compound	symmetry	case	method	isolated-layer ionization energy IE (work function if metallic) [eV]	ΔE_vac across an isolated layer [eV]	calculated bandgap difference ΔEg (isolated layer minus bulk crystal) [eV]	total magnetic moment per area of an isolated single layer [μB per nm²]	exfoliation energy (E_exf) [meV Å⁻²]
K3Au	Cmcm, #63	orbitals: Au K	r2SCAN+rVV10	2.55	0.00	0.00	3.8	24.7